First-principles data

Crystal; Space group; Case; Theory; Remark; Calculated bandgap [eV]; experimental value
Cu₃PdSb₂; P-4m2; -; r2SCAN; -; 0.00; -
Hf₂AlYO₇; Cmcm; -; HSE06; -; 5.41; -
Bi₁₀Pb₁₃Te₁₅; R3m; -; r²SCAN+rVV10; -; 0.00; -
Ga₂Cs₃SiAsTe₅; P-1; -; HSE06; -; 1.65; -
HoRbO₂; R-3m; -; r2SCAN; 4f levels left out; 4.11; -
CaZn2P2; P-3m1; -; r2SCAN; -; 1.11; -
indium(III) selenide; P31m; spin-unpolarized; r²SCAN+rVV10; -; 0.24; In2Se3 (α): band gap 1.2 eV
N₄H₁₆KMgZn₆In₂F₂₁; C2; -; HSE06; -; 4.70; -
Al₂Cu₃YO₆; C2/m; -; r2SCAN; -; 2.29; -
ZrSn3O8; Pmn21; -; HSE06; -; 3.15; -
beryllium silicon nitride; P4₁2₁2; -; HSE06; -; 6.39; -
CuLiO₂; R-3m; -; r2SCAN; -; 1.04; -
Ca11Al14O32; C2; -; HSE06; -; 4.90; -
Na₂CaAl₂SiO₁₂P₂; I4₁/acd; -; HSE06; -; 7.26; -
Nb₆CsSb₆; R-3m; -; r²SCAN+rVV10; -; 0.00; -
Zn2SiO4; Fd-3m; -; HSE06; -; 4.58; Zn2SiO4 (willemite, R-3): band gap 5.4 eV